Computed values

1. an O vacancy with added S near the interface of amorphous HfO2 on amorphous InGaZn4O7, 0.6 Å into the amorphous InGaZn4O7 from interface 1: TASK (remark: one site in one model; a metastable level in HSE06; the glass itself may hold the carrier; the same calculation in HSE06 missed its lab check) (+1/0) charge transition level above the VBM of amorphous InGaZn$_4$O$_7$ 0.01 eV
2. Sn replacing Zn, plus added H, near the interface of an amorphous Al$_2$O$_3$ layer on amorphous InGaZn$_4$O$_7$, in the amorphous InGaZn$_4$O$_7$, 0.3 Å away from interface 1: HSE06 (remark: one site in one model; the glass itself may hold the carrier; its depth differs with its charge; this method missed its lab check) (+3/+1) charge transition level above the VBM of amorphous InGaZn$_4$O$_7$ 1.96 eV